Calculated properties

[r²SCAN+rVV10] monoclinic Cd2SSe3(0 0 1) slab (Pc): surface energy γ = 0.5 J/m²
[r2SCAN] CaPt2Si2 (I4/mmm), (103) surface: surface energy γ = 1.0 J/m²
[r2SCAN] HgGa2SiP4 (Pmn21), (110) surface: surface energy γ = 0.6 J/m²
[r2SCAN] O2Ti-OI(0 1 0) slab: surface energy γ = 0.8 J/m²; vs measured: O2Ti (brookite, Pbca): mean surface energy = 1 J/m² (calorimetry)
[r2SCAN] tetragonal BeSi2Tc5(2 1 0) slab (I4/mcm): surface energy γ = 2.5 J/m²
[r²SCAN+rVV10] rhombohedral CrFeH2O4(0001) slab (R3m) (remark: may be polar): surface energy γ = 0.8 J/m²
[r²SCAN+rVV10] Sb2Br5Cl (P1), (10-2) surface: surface energy γ = 0.1 J/m²
[r2SCAN] monoclinic AsCa2Lu2NaS4(0 0 1) slab (C2/m): surface energy γ = 0.7 J/m²
[r2SCAN] trigonal Ag4GeLi5Sb2(11-20) slab (P3m1): surface energy γ = 0.6 J/m²
[r2SCAN] hexagonal In3Ir2RhZr3(10-11) slab (P-62m): surface energy γ = 1.6 J/m²
[r2SCAN] rhombohedral FNa4(0001) slab (R-3m): surface energy γ = 0.3 J/m²
[r2SCAN] NaCl-type SZr(1 0 0) slab: surface energy γ = 0.2 J/m²
[r²SCAN+rVV10] tetragonal MnO8Tb2V(3 1 0) slab (I-4m2): surface energy γ = 1.0 J/m²
[r2SCAN] tetragonal Be2CuGaTe4(1 0 2) slab (I-4): surface energy γ = 0.4 J/m²
[r2SCAN] tetragonal Ag2Be9S10(0 0 1) slab (P-4m2): surface energy γ = 0.8 J/m²
[r²SCAN+rVV10] triclinic As6Cd3MgSb2(1 1 0) slab (P1) (remark: may be polar): surface energy γ = 0.9 J/m²
[r²SCAN+rVV10] rhombohedral InNaP2Sn(01-12) slab (R3m): surface energy γ = 0.7 J/m²
[r2SCAN] PbGd2S4 (I-42d), (110) surface: surface energy γ = 0.6 J/m²
[r2SCAN] orthorhombic LaPtRh3SbTe3Y3(1 2 0) slab (Amm2): surface energy γ = 1.0 J/m²
[r²SCAN+rVV10] AgHgCdInS4 (I-4), (110) surface: surface energy γ = 0.7 J/m²
[r2SCAN] AlTa7N8 (Fm-3m), (100) surface: surface energy γ = 1.2 J/m²
[r2SCAN] orthorhombic Al3Fe6MnV2(0 0 1) slab (Immm) (remark: may be polar): surface energy γ = 2.5 J/m²
[r2SCAN] SiS2 (I-4), (101) surface: surface energy γ = 0.2 J/m²
[r2SCAN] rhombohedral Br3Cl11Cs2W6(01-12) slab (R3) (remark: perhaps lowered by a distortion): surface energy γ = 0.1 J/m²